Calculated properties

Ta3Co3Cu4 (P3m1) / EAM (force field) / frequency of the lowest Γ-point optical mode (negative values denote imaginary frequencies): 26.43 cm⁻¹
Mn₅Al₃ (I4/mcm, #140) / MACE-MPA-0 (machine-learned potential) / frequency of the lowest Γ-point optical mode (negative values denote imaginary frequencies): -80.04 cm⁻¹
Pt5Ni3 (R-3m) / SevenNet-0 (machine-learned potential) / frequency of the lowest Γ-point optical mode (negative values denote imaginary frequencies): 22.18 cm⁻¹
La₂Ir₄GaGe₃ (P4̄m2, #115) / SevenNet-0 (machine-learned potential) / frequency of the lowest Γ-point optical mode (negative values denote imaginary frequencies): 34.26 cm⁻¹
Y₂ScInN₄ (Cmmm, #65) / DFT (PBEsol) / frequency of the lowest Γ-point optical mode (negative values denote imaginary frequencies): 87.99 cm⁻¹
BaAlCuTe2Se (Cmc21) / PET-OMat-S (machine-learned potential) / frequency of the lowest Γ-point optical mode (negative values denote imaginary frequencies): 29.02 cm⁻¹
La2TaNbN4O2 (Pm) / DFT (PBEsol) / frequency of the lowest Γ-point optical mode (negative values denote imaginary frequencies): 51.08 cm⁻¹ / mean high-frequency relative permittivity: 10.30 / directionally averaged long-wavelength refractive index: 3.209
C₃H₆N₈ (P1̄, #2), at 2 GPa / r2SCAN+D3(BJ) / frequency of the lowest Γ-point optical mode (negative values denote imaginary frequencies): 62.83 cm⁻¹
Zr₅Ta (P6̄2m, #189) / EAM (force field) / frequency of the lowest Γ-point optical mode (negative values denote imaginary frequencies): 72.97 cm⁻¹
NaLi₂LaBi₂ (P3̄m1, #164) / PET-OMAD-S (machine-learned potential) / frequency of the lowest Γ-point optical mode (negative values denote imaginary frequencies): 59.78 cm⁻¹
MgNbOsAl (F-43m) / PET-OMat-S (machine-learned potential) / frequency of the lowest Γ-point optical mode (negative values denote imaginary frequencies): 166.2 cm⁻¹
C₁₃H₁₁Br₂N₂Sb (Cm, #8) / DFT (PBEsol) / frequency of the lowest Γ-point optical mode (negative values denote imaginary frequencies): 35.52 cm⁻¹ / mean high-frequency relative permittivity: 3.352 / directionally averaged long-wavelength refractive index: 1.831